Calculated properties

[HISS] wurtzite GaN, defect pair of Mg replacing Ga and a vacancy on the N sublattice, total magnetic moment 1 μB for q = +1 and 0 μB for q = 0 (remark: one charge is never the lowest (negative U); such values missed their lab check): spectral width of the emission at T = 0 K (e⁻ capture, initial q = +1) = 0.43 eV
[HSE06 on r2SCAN geometries] amorphous In-Ga-O with In:Ga = 1:5, Ga atom (bonded to 5 O; 3.71 Å from the defect) at interstitial H (charge +1; as a hydroxyl; nearest metals Ga at 2.4 Å, Ga at 2.5 Å, Ga at 2.7 Å, Ga at 2.7 Å and In at 3.5 Å) (remark: such values missed their lab check; a learned potential made the glass; includes a lasting rearrangement of the glass): C_Q (e²qQ/h) of ⁷¹Ga = -21.8 MHz
[r²SCAN] Ru (space group P63/mmc), W-H pair (W on Ru's site and interstitial H), 96-site supercell, 4.51 Å apart, sharing 1 host neighbour, H beside 6 Ru (remark: not checked against measurements): binding energy (positive for attraction) = 0.011 eV
[r2SCAN+rVV10 on rev-vdW-DF2 geometries] clean ZrN(100) surface, ordered monolayer of the carboxylic acid C7H6O2 (R-COOH → RCOO* + ½ H2, R = phenyl) (remark: not checked against measurements; a small difference, which magnifies errors): reaction energy per additional molecule as coverage goes from 3.18 to 3.82 nm⁻² (negative if favourable) = -4.0 eV, reaction energy per additional molecule as coverage goes from 3.82 to 4.77 nm⁻² (negative if favourable) = -3.9 eV